r²SCAN gives Ir2Se3 in R-3c a ΔH_f of -0.33 eV/atom.

r²SCAN gives BeMg4O25Si10 in Cc a ΔH_f of -3.00 eV/atom.

When F2Zn (P42/mnm) is measured, the formation enthalpy is -736.4 kJ/mol (298 K). r²SCAN gives tetragonal F2Zn a ΔH_f of -2.59 eV/atom.

GGA-PBEsol predicts that AgCdPPd4 in P4/mmm has a ΔH_f of -0.45 eV/atom.

r²SCAN gives LiSc2CF3 in P63/mmc a ΔH_f of -2.81 eV/atom.

r²SCAN+U gives CoLi2NiO4 in P2/m a ΔH_f of -1.59 eV/atom.

r²SCAN gives ThTaN3 in Pm-3m a ΔH_f of -1.48 eV/atom.

r²SCAN gives CsO7P2Y in P21/c a ΔH_f of -2.92 eV/atom.

r²SCAN predicts that AcHO in R-3m has a ΔH_f of -2.36 eV/atom.

r²SCAN predicts that BaMnP2Zn in I-4m2 has a ΔH_f of -0.93 eV/atom.

r²SCAN+rVV10 predicts that Li5Si2 in R-3m has a ΔH_f of -0.28 eV/atom.

r²SCAN predicts that O6Sn2Zr in Pnnm has a ΔH_f of -2.47 eV/atom.

r²SCAN predicts that C2TaTi in R-3m has a ΔH_f of -0.90 eV/atom.

GGA-PBEsol predicts that Br2CaH12Sr6 in P-6 has a ΔH_f of -0.84 eV/atom.

r²SCAN+rVV10 predicts that ordered Hf1.5Ti0.5NCl2 in P3m1 has a ΔH_f of -1.90 eV/atom.

r²SCAN+rVV10 gives PS2SiZr2 in P-4m2 a ΔH_f of -1.43 eV/atom.

vdW-DF3-opt2 gives Be3CdTe4 in I-42m a ΔH_f of -0.34 eV/atom.

r²SCAN gives Ac2Ba5Nb16O40 in Pm a ΔH_f of -3.01 eV/atom.

r²SCAN+rVV10 gives Br5Mg4Sb in C2/m a ΔH_f of -1.31 eV/atom.

r²SCAN+rVV10 predicts that Ar3Hg in P63/mmc has a ΔH_f of 0.08 eV/atom.

r²SCAN predicts that GeHfTe in P4/nmm has a ΔH_f of -0.73 eV/atom.

r²SCAN predicts that InNbS2 in R3m has a ΔH_f of -1.01 eV/atom.

r²SCAN gives BiPb3ScTh3 in Pm-3m a ΔH_f of -0.51 eV/atom.

Experimentally, La2O6W (phase not stated) has a formation enthalpy of -2807 kJ/mol. r²SCAN gives La2O6W in I-42m a ΔH_f of -3.17 eV/atom.